First-principles data

VIr₂ [Pnma, No. 62], ion: V, by: vacancy, directions: 1 / a learned potential (on structures that it relaxed and DFT didn't) / MLIP migration energy for vacancy-mediated V diffusion along the most favorable pathway 1.86 eV